Ga-substituted m-phase ZrO2 (P21/c) with a Ga cation fraction of 6.25% and a compensating O-vacancy fraction of 1.56%, fully relaxed, single Zr30Ga2O63 SQS
functional: r2SCAN
remark: not checked against measurements
relative energy with respect to the ferroelectric Pca2_1 phase: -44.0 meV per formula unit

non-polar orthorhombic (Pbcn) ZrO2 where Mo fills 12.5% and charge-compensating vacancies fill 6.25% of the cation sites, fully relaxed, single Zr26Mo4O64 SQS
functional: r2SCAN
remark: not checked against measurements
relative energy with respect to the ferroelectric Pca2_1 phase: 10.9 meV per formula unit

tetragonal P42/nmc HfO2 co-doped with Sc on 3.12% of cation sites and F on 1.56% of anion sites, fully relaxed, single Hf31ScO63F SQS
functional: LDA
remark: the same calculation in r2SCAN+rVV10 missed its lab check
relative energy with respect to the ferroelectric Pca2_1 phase: 70.5 meV per formula unit

antipolar orthorhombic (Pbca) ZrO2 with Y on 12.5% of the cation sites and compensating vacancies on 3.12% of the O sites, with the dopants clustered on neighbouring sites, stress-free, Zr28Y4O62 cell
functional: PBEsol
remark: not checked against measurements; the polar phase is strongly distorted
relative energy with respect to the ferroelectric Pca2_1 phase: -3.2 meV per formula unit